Cu2PtGa (P4/mmm, #123) by r2SCAN → states at the Fermi level 0.42 per eV per atom
KMn(HCO2)3 (C2/c) by r²SCAN+U → volume 12.3 Å³ per atom